DFT results

formula; symmetry; case; theory; remark; lowest principal value of the elastic dipole (positive if it expands the crystal) (charge -1, Fermi level at the valence band top) [eV]; middle principal value of the elastic dipole (positive if it expands the crystal) (charge -1, Fermi level at the valence band top) [eV]; highest principal value of the elastic dipole (positive if it expands the crystal) (charge -1, Fermi level at the valence band top) [eV]
monoclinic HfO2; P21/c; Sc on Hf's site next to a vacancy of O, in its lowest form at each charge; DD-r²SCAN; not checked against measurements; -3.4; -2.2; 3.1